Simulation summary

Crystal	Case	Functional	Remark	Shortest bond length C-H [Å]	Longest bond length C-H [Å]	Height above the adsorbate-free surface's top heavy atom [Å]
clean monoclinic HfO2(-111) slab	C atom (bonded to 3 H and N; C-N 1.45 Å; one of 9 alike) of intact adsorbed Ta(NMe2)5, areal coverage of 0.76 per square nanometer	r²SCAN+rVV10	partly dissociated, with a bond stretched by over 18%	1.08	1.10	4.5